DFT results

Si incorporated on the Hf sublattice adjacent to W incorporated on the Hf sublattice in monoclinic hafnia in P2₁/c (net magnetization 2 μB (q = 0), 1 μB (q = -1), metastable geometry for q = 0) was studied in HISS (remark: may be a broken-symmetry spin state), where its configuration coordinate displacement ΔQ for the 0/-1 transition equals 1.45 amu^½ Å and its largest single-atom relaxation between charge states 0 and -1 equals 0.12 Å. Within HSE, a Cd substitutional in c-silicon (M_tot = 3 μ_B at q = +1, M_tot = 2 μ_B at q = 0) (remark: the spin is unsure) is found to have a configuration coordinate displacement ΔQ for the +1/0 transition of 1.46 amu^½ Å and a largest single-atom relaxation between charge states +1 and 0 of 0.09 Å. P incorporated on the C sublattice adjacent to a C vacancy defect in 4H-silicon carbide (at the h site of C and the k site of C, spin moment 0 μB in charge state +1 and 1 μB in charge state 0) was studied in DD-r2SCAN (remark: one charge is never the lowest (negative U)), where its configuration coordinate displacement ΔQ for the +1/0 transition equals 2.17 amu^½ Å and its largest single-atom relaxation between charge states +1 and 0 equals 0.28 Å. Ag incorporated on the Al sublattice in alpha-aluminum oxide in R-3c (M_tot = 0 μ_B at q = +2, M_tot = 1 μ_B at q = +1) was studied in DD-r2SCAN, where its configuration coordinate displacement ΔQ for the +2/+1 transition equals 1.28 amu^½ Å and its largest single-atom relaxation between charge states +2 and +1 equals 0.14 Å. Bi on La's site in hexagonal La2O3 in P-3m1 (net spin 0 μB at charge +2 and 1 μB at charge +1) was studied in r²SCAN (remark: one charge is never the lowest (negative U)), where its configuration coordinate displacement ΔQ for the +2/+1 transition equals 10.90 amu^½ Å and its largest single-atom relaxation between charge states +2 and +1 equals 1.12 Å. Within HISS, C incorporated on the O sublattice in monoclinic zirconium dioxide (O site with Zr coordination number 4 and average bond distance 2.21 Å, supercell moment 0 μB for charge 0, 1 μB for charge -1, metastable atomic arrangement for charge 0) (remark: one charge is never the lowest (negative U)) is found to have a configuration coordinate displacement ΔQ for the 0/-1 transition of 5.98 amu^½ Å and a largest single-atom relaxation between charge states 0 and -1 of 0.96 Å. A Li substitutional in cubic diamond (carbon) (M_tot = 2 μ_B at q = -1, M_tot = 1 μ_B at q = -2) was studied in DD-r2SCAN, where its configuration coordinate displacement ΔQ for the -1/-2 transition equals 0.48 amu^½ Å and its largest single-atom relaxation between charge states -1 and -2 equals 0.10 Å. Sn incorporated on the Ga sublattice adjacent to a Ga vacancy defect in zinc-blende gallium(III) arsenide in F-43m (M_tot = 2 μ_B at q = 0, M_tot = 1 μ_B at q = -1) was studied in HISS, where its configuration coordinate displacement ΔQ for the 0/-1 transition equals 3.88 amu^½ Å and its largest single-atom relaxation between charge states 0 and -1 equals 0.32 Å. Pt on Mg's site in MgO in Fm-3m (net spin 0 μB at charge +2 and 1 μB at charge +1) was studied in DD-r2SCAN, where its configuration coordinate displacement ΔQ for the +2/+1 transition equals 1.69 amu^½ Å and its largest single-atom relaxation between charge states +2 and +1 equals 0.24 Å. Within HSE, N on S's site in zinc-blende ZnS in F-43m (net spin 1 μB at charge +2 and 0 μB at charge +1) (remark: it has rearranged away from the named sites) is found to have a configuration coordinate displacement ΔQ for the +2/+1 transition of 6.41 amu^½ Å and a largest single-atom relaxation between charge states +2 and +1 of 0.59 Å. An oxygen divacancy in α-quartz silicon dioxide in P3₂21 (M_tot = 0 μ_B at q = +2, M_tot = 1 μ_B at q = +1) was studied in DD-r2SCAN (remark: one charge is never the lowest (negative U); an unsure charge correction), where its configuration coordinate displacement ΔQ for the +2/+1 transition equals 3.23 amu^½ Å and its largest single-atom relaxation between charge states +2 and +1 equals 0.53 Å. Within DD-r2SCAN, As incorporated on the N sublattice adjacent to As incorporated on the N sublattice in wurtzite gallium(III) nitride (M_tot = 1 μ_B at q = +1, M_tot = 0 μ_B at q = 0) is found to have a configuration coordinate displacement ΔQ for the +1/0 transition of 2.74 amu^½ Å and a largest single-atom relaxation between charge states +1 and 0 of 0.15 Å. Within r²SCAN, B on Si's site next to C on N's site in β-Si3N4 in P63/m (on the N site with 3 Si neighbours at a mean 1.73 Å, net spin 0 μB at charge +2 and 1 μB at charge +1) (remark: one charge would lose its carrier to a band) is found to have a configuration coordinate displacement ΔQ for the +2/+1 transition of 3.55 amu^½ Å and a largest single-atom relaxation between charge states +2 and +1 of 0.52 Å. Within HSE, Co incorporated on the Sn sublattice in rutile stannic oxide in P4₂/mnm (M_tot = 2 μ_B at q = +1, M_tot = 1 μ_B at q = 0) (remark: the spin is unsure) is found to have a configuration coordinate displacement ΔQ for the +1/0 transition of 1.34 amu^½ Å and a largest single-atom relaxation between charge states +1 and 0 of 0.04 Å. Within r²SCAN, an Al self-interstitial in wurtzite aluminum nitride (net magnetization 1 μB (q = 0), 0 μB (q = -1), metastable geometry for q = 0) is found to have a configuration coordinate displacement ΔQ for the 0/-1 transition of 4.78 amu^½ Å and a largest single-atom relaxation between charge states 0 and -1 of 0.47 Å. Within HSE, aluminum on the hafnium site near the interface of a-HfO₂ on a-InGaZn₄O₇ (a-HfO₂ side, 1.0 Å from interface 1, site with 5 O nearest neighbors) (remark: one site in one model; a metastable level; involves a charge at which the stack's own anions bond to each other; not converged with the cell's size; this method missed its lab check; includes rebonding) is found to have a configuration coordinate displacement ΔQ for the +1/0 transition of 18.0 amu^½ Å. Sn incorporated on the Zn sublattice adjacent to H in an interstitial position in wurtzite zinc(II) oxide in P6₃mc (net magnetization 0 μB (q = +3), 1 μB (q = +2), metastable geometry for q = +3) was studied in HISS (remark: one charge is never the lowest (negative U); the pair isn't bound at some charges), where its configuration coordinate displacement ΔQ for the +3/+2 transition equals 6.59 amu^½ Å and its largest single-atom relaxation between charge states +3 and +2 equals 1.41 Å. a single arsenic vacancy near the interface of fully strained In₀.₅Ga₀.₅P on (001)-oriented GaAs (d = 4.9 Å from interface 1 into GaAs, NN: 4 Ga) was studied in HSE (remark: one site in one model; the defect moves or rebonds away from this site; not converged with the cell's size; this method missed its lab check; includes rebonding), where its configuration coordinate displacement ΔQ for the -1/-3 transition equals 21.2 amu^½ Å. Within DD-r2SCAN, an O self-interstitial in ordered Hf₀.₅Zr₀.₅O₂ in Pc (M_tot = 1 μ_B at q = +1, M_tot = 0 μ_B at q = 0) (remark: one charge is never the lowest (negative U)) is found to have a configuration coordinate displacement ΔQ for the +1/0 transition of 2.71 amu^½ Å and a largest single-atom relaxation between charge states +1 and 0 of 0.21 Å. Sb incorporated on the Y sublattice in cubic yttria in Ia-3 (6-fold O-coordinated Y site, mean distance 2.28 Å, total magnetic moment 0 μB for q = -2 and 1 μB for q = -3) was studied in HISS (remark: it has rearranged away from the named sites; one charge is never the lowest (negative U)), where its configuration coordinate displacement ΔQ for the -2/-3 transition equals 8.65 amu^½ Å and its largest single-atom relaxation between charge states -2 and -3 equals 0.72 Å. Zn on In's site next to interstitial H in bixbyite In2O3 in Ia-3 (on the In site with 6 O neighbours at a mean 2.19 Å, net spin 1 μB at charge +1 and 0 μB at charge 0, in a metastable form at charge +1) was studied in HSE, where its configuration coordinate displacement ΔQ for the +1/0 transition equals 1.50 amu^½ Å and its largest single-atom relaxation between charge states +1 and 0 equals 0.09 Å. N on O's site next to Sn on Ga's site in InGaZnO4 in P2/m (with its cations ordered, on the O site with 2 Ga + 2 Zn neighbours at a mean 2.03 Å, net spin 1 μB at charge +1 and 0 μB at charge 0, in a metastable form at charge 0) was studied in HISS, where its configuration coordinate displacement ΔQ for the +1/0 transition equals 3.64 amu^½ Å and its largest single-atom relaxation between charge states +1 and 0 equals 0.25 Å. Mn incorporated on the B sublattice in cubic BN (boron nitride) in F-43m (net magnetization 3 μB (q = +1), 4 μB (q = 0), metastable geometry for q = +1) was studied in HISS, where its configuration coordinate displacement ΔQ for the +1/0 transition equals 0.93 amu^½ Å and its largest single-atom relaxation between charge states +1 and 0 equals 0.11 Å. Cu incorporated on the Ti sublattice in rutile titania in P4₂/mnm (M_tot = 2 μ_B at q = -1, M_tot = 1 μ_B at q = -2) was studied in HSE (remark: depends on the cell's size), where its configuration coordinate displacement ΔQ for the -1/-2 transition equals 3.69 amu^½ Å and its largest single-atom relaxation between charge states -1 and -2 equals 0.16 Å.